formula, space group, method, remark, formation energy [eV atom⁻¹]
Pt2NiTi3, R3m, PET-OMat-S (machine-learned potential), -, -0.4
PtSe2, #194, SCAN, doubtful: it includes the strain energy of another functional's geometry, 0.0
Au8In2Bi, P-1, DFT-HSE06, doubtful: it includes the strain energy of another functional's geometry, -0.1
CH7P7O4, #7, r²SCAN+D3(BJ), -, -0.4
NbMo2Pt2Ge6, Cm, DFT-r2SCAN, -, -0.1
Zr4GeCdC2, #187, DFT (LDA), doubtful: it includes the strain energy of another functional's geometry, -0.7
Sn4AlLi3La2, #115, PBEsol+D3, doubtful: it includes the strain energy of another functional's geometry, -0.6
HfSnPtTe6, P3m1, SevenNet-0 (machine-learned potential), doubtful: it includes the strain energy of another functional's geometry, -0.5